Simulation summary

We ran HSE06 on a neutral Ti vacancy in CaLaTi2O6 [R32] (40-atom cell, from the pure elements) (remark: doubtful: it includes the strain energy of another functional's geometry) and found that its E_f is 2.4 eV.
We ran PET-MAD-S 1.6 (machine-learned potential) on a neutral H interstitial in La2PdGe2 [C2/m] (30-atom cell, from the pure elements) and found that its E_f is -0.6 eV.
We ran MS1 on neutral antisite magnesium on the zinc sublattice (MgZn) (site 2 of 4) in Mg₃ScZn₈ [P3m1, #156] (36 atoms per supercell, pure elements as reference) (remark: doubtful: it includes the strain energy of another functional's geometry) and found that its E_f is 0.7 eV.
When a neutral missing carbon atom (VC) (next to 3 Al and 3 Ti) in Al₄Ti₂C₅ [R3̄m, #166] (33 atoms per supercell, pure elements as reference) is calculated with SevenNet-l3i5 (machine-learned potential), the E_f is 0.4 eV.
We ran r2SCAN on neutral interstitial boron (Bᵢ) in Ni₅Si [Pmmn, #59] (supercell of 24 atoms, under nickel-rich conditions) and found that its E_f is 0.6 eV.
We ran PBEsol on a neutral Si vacancy (next to 4 Mo, 6 Si and 2 W) in W2TiMoSi4 [Pmm2] (32-atom cell, from the pure elements) and found that its E_f is 2.9 eV.
We ran LDA on a neutral Sc vacancy in ScHf2Pt2 [P4/mbm] (30-atom cell, from the pure elements) (remark: doubtful: it includes the strain energy of another functional's geometry) and found that its E_f is 2.7 eV.
We ran HSE06 on a neutral Se interstitial in K2Y4Cu4Se9 [C2/m] (38-atom cell, from the pure elements) (remark: doubtful: it includes the strain energy of another functional's geometry) and found that its E_f is 0.7 eV.
When a neutral Y interstitial in Y6Au5Sn [Cmmm] (36-atom cell, from the pure elements) is calculated with r2SCAN+SOC, the E_f is 2.6 eV.
We ran PET-OMat-S (machine-learned potential) on neutral interstitial hydrogen (Hᵢ) in Ba₂IrCuO₆ [I4/m, #87] (30 atoms per supercell, pure elements as reference) (remark: not the ground state) and found that its E_f is -1.0 eV.
When a neutral Ag vacancy in AgRhF4 [C2/c] (24-atom cell, from the pure elements) is calculated with LDA (remark: doubtful: it includes the strain energy of another functional's geometry), the E_f is 0.4 eV.
We ran r2SCAN on a neutral Si-on-Ge antisite (site 4 of 7) in Ge7Si3 [Cm] (30-atom cell, Si-rich) and found that its E_f is 0.0 eV.
When a neutral missing sulfur atom (VS) (5-fold site) in Sn₂Ge₃S₂Se₃ [Cm, #8] (50 atoms per supercell, pure elements as reference) is calculated with r2SCAN (remark: doubtful: it includes the strain energy of another functional's geometry), the E_f is 1.8 eV.
When a neutral missing gold atom (VAu) in CaLaAuCu [F4̄3m, #216] (32 atoms per supercell, pure elements as reference) is calculated with PBEsol, the E_f is 1.9 eV.
We ran OFR2 on neutral interstitial titanium (Tiᵢ) in ScHf₂Zr₄Ti [P4/mmm, #123] (32 atoms per supercell, pure elements as reference) (remark: doubtful: it includes the strain energy of another functional's geometry) and found that its E_f is 2.0 eV.
When a neutral missing copper atom (VCu) in Mg₂IrCuO₆ [R3, #146] (40 atoms per supercell, pure elements as reference) is calculated with PET-OMat-S (machine-learned potential), the E_f is 2.5 eV.
We ran r2SCAN on a neutral missing nitrogen atom (Va_N) (site 1 of 5) in TaNb₃VN₅ [Amm2, #38] (50 atoms per supercell, pure elements as reference) and found that its E_f is 4.0 eV.
We ran r2SCAN on a neutral missing aluminum atom (VAl) in In₂GaAlP₄ [Pc, #7] (32 atoms per supercell, pure elements as reference) (remark: doubtful: a label or description may not fit the structure that was computed) and found that its E_f is 4.2 eV.
We ran r2SCAN on a neutral missing magnesium atom (VMg) (site 1 of 2) in Mg₃Pb₄Se₇ [C2/m, #12] (42 atoms per supercell, pure elements as reference) and found that its E_f is 3.4 eV.
When neutral antisite manganese on the tin sublattice (MnSn) in ZnMn₂SnO₆ [R3, #146] (40 atoms per supercell, pure elements as reference) is calculated with BLYP (remark: doubtful: it includes the strain energy of another functional's geometry), the E_f is -1.4 eV.
When a neutral Mo vacancy (14-fold site) in Mo2N [Pmmn] (24-atom cell, N-rich) is calculated with r2SCAN, the E_f is 2.5 eV.
We ran HSE06 on a neutral Hg vacancy (next to 1 As and 1 Cl) in Hg2AsCl2 [C2/m] (40-atom cell, from the pure elements) (remark: doubtful: it includes the strain energy of another functional's geometry) and found that its E_f is 3.6 eV.
When a neutral Ga-on-In antisite (site 1 of 4) in In4Ga2N5As [P1] (24-atom cell, from the pure elements) is calculated with MACE-MPA-0 (machine-learned potential), the E_f is -0.8 eV.
When neutral antisite scandium on the manganese sublattice (ScMn) in ScMnFe₂C [P4/mmm, #123] (40 atoms per supercell, pure elements as reference) is calculated with r2SCAN (remark: doubtful: it includes the strain energy of another functional's geometry), the E_f is 1.5 eV.